Computed values

Zr6SnPb [Pm-3] by DFT-PBEsol → E_form -0.34 eV/atom